Simulation summary

According to HSE06 hybrid DFT, an O-site vacancy complexed with a C-for-O substitution in monoclinic zirconia (space group No. 14) (charge -1, spin 1/2, on the O site with 4 Zr at a mean 2.21 Å and the O site with 3 Zr at a mean 2.09 Å, about C1 symmetry, nucleus: Zr with 6 O at 2.10 to 2.30 Å and 1 C at 2.19 Å, 6.19 Å from the atom with the most spin) (remark: hardly checked against measurements for such a metal; much of the isotropic part may be the PAW potential's error; the isotropic part is numerically unsure by about 3 MHz; the orbital term is left out, and may be large; the isotropic part lacks core polarization) has an isotropic hyperfine parameter a for zirconium-91 of -13.7 MHz.